Computed values

compound  space group  functional  absorption cross section per particle volume (C_abs/V) for a small sphere immersed in water, 400 to 700 nm [μm²/μm³]  absorption cross section per particle volume (C_abs/V) for a small sphere immersed in water, 700 to 1350 nm [μm²/μm³]
ZnRh₂Ca₃  #167  r2SCAN  21  6.5
Al₁₃Au₉Sr₄  #187  r2SCAN  22  4.1